Simulation summary

charge-compensated La/Gd co-doped polar orthorhombic HfO2 (Pca2_1) with La on 6.25% and Gd on 6.25% of cation sites and vacancies on 3.12% of O sites (zero pressure, single Hf28La2Gd2O62 SQS realization, lowest switching path found with all atoms free to move independently, 32 f.u.) was studied in LDA (remark: not checked against measurements), where its activation barrier for ferroelectric switching equals 10.1 meV per formula unit.
Within HSE06 on r²SCAN geometries, a Zn atom (bonded to 5 O; 3.31 Å from the defect) at an O vacancy (charge 0; the missing O was bonded to 1 In, 1 Ga and 1 Zn; nearest metals Ga at 1.7 Å, In at 1.8 Å, Zn at 2.5 Å, Zn at 3.3 Å and Zn at 3.5 Å) in amorphous indium gallium zinc oxide with an atomic ratio of In:Ga:Zn = 1:3:6 (remark: such values missed their lab check; a learned potential made the glass; the sign means little, as η is near 1) is found to have a nuclear quadrupole coupling constant C_Q of ⁶⁷Zn of 22.3 MHz.
Within HSE06 ΔSCF on r²SCAN geometries, the Al_Hf–V_O pair in monoclinic hafnium oxide (charge +1, on the O site with 3 Hf at 2.04 to 2.14 Å, atom: Al with 5 O at 1.83 to 2.06 Å, part of the defect) (remark: such values missed their lab check, which had only other elements) is found to have an Al 2p core-level binding energy shift relative to substitutional Al on the Hf site in charge state -1 of 0.46 eV.
The reaction [C4H7O]* + MoOCl4 → Cl* + [C4H7O]MoOCl3* at a full inhibitor layer of butanal (bound by butanal → C4H7O* + ½ H2; 4.0 per nm²) on bare (110) face of tungsten (1.48 nm² surface unit cell, gas-phase pressure of 10 Pa) was studied in transition-state theory on r²SCAN+rVV10 (remark: not checked against measurements; from a constrained structure, not a true saddle; the adsorbed precursor is ionized, so this holds only at about one per cell; the top may be a constrained point on the way into the layer; with estimated vibrations), where its Arrhenius activation energy E_a with the adsorbed state as initial state, T = 400 °C equals 0.12 eV, its log10 A (s⁻¹), reaction from the adsorbed state, 400 °C equals 12.2, its decadic logarithm of the rate coefficient in s⁻¹ for reaction out of the adsorbed state at 400 °C equals 11.3 and its log10 of the forward rate per site in s⁻¹ at 400 °C, ignoring the reverse reaction equals 4.1.
S on O's site in bixbyite In2O3 in Ia-3 (net spin 0 μB at charge +2 and 1 μB at charge +1) was studied in HSE06 (remark: one charge is never the lowest (negative U)), where its offset ΔQ of the potential energy curve minima for charge states +2 and +1 equals 5.06 amu^½ Å and its maximum ionic displacement between the +2 and +1 charge states equals 0.44 angstrom.
Within harmonic transition-state theory on RPBE//rev-vdW-DF2, HI* + Cl* → HCl* + I* over Mo(110) at an Cl precoverage of 8.9 per nm² (1.12 nm² of surface per periodic cell) (remark: the layer rearranges into a higher form than its reference, and a lower one may exist) is found to have a log10 k_b (s⁻¹ per site, unit coverages) at 300 °C of 3.4.
the gas-phase reaction WO2(NEt2)2 → WO2(NEt2) + NEt2 was studied in r²SCAN-D4//PBE0-D3(BJ) (remark: not checked against measurements), where its DH_298 (bond dissociation enthalpy) equals 350.4 kJ mol⁻¹.
Within scalar-relativistic r²SCAN, the isolated neutral S–Cs diatomic system (pair energy minus the sum of the isolated-atom energies, lowest state found) (remark: not checked against measurements) is found to have a pair potential V(r) at r = 0.6 Å of 928.2 eV, a pair potential V(r) at r = 0.7 Å of 561.6 eV, a pair potential V(r) at r = 0.8 Å of 360.3 eV, a pair potential V(r) at r = 0.9 Å of 244.3 eV, a pair potential V(r) at r = 1 Å of 168.5 eV and a pair potential V(r) at r = 1.1 Å of 116.4 eV.